Simulation summary

Cu8Ga7TcO16 (space group P1); HSE06; theoretical energy gap: 0.5 eV
La5Sb4S (space group I4/m); r²SCAN+rVV10; K_0: 61 GPa
K2MgS2 (space group Ibam); r2SCAN; modulus of rigidity: 12 GPa; Young's modulus E: 31 GPa
InSbSe (space group Pm); rev-vdW-DF2; E_exf: 16.6 meV Å⁻²
(221) Zr3GeSi surface (space group Cmmm); r2SCAN; surface energy γ: 1.9 J/m2
CdIn2SnAs4 (space group I-42m); HSEsol; theoretical energy gap: 0.3 eV
(104) PrMn2Ge2 surface (space group I4/mmm); r2SCAN; surface energy γ: 1.1 J/m2
Ca4MgN (space group C2/m); optB86b-vdW; magnetic moment per atom: 0.0 μB/atom